At the RPBE level, Al2 Ni8 P1 (space group I4/mmm, #139) (slab: large) (remark: +2.07 eV on another face) shows a difference in energy of adsorption (C minus O) at the GGA-RPBE level of 0.75 eV.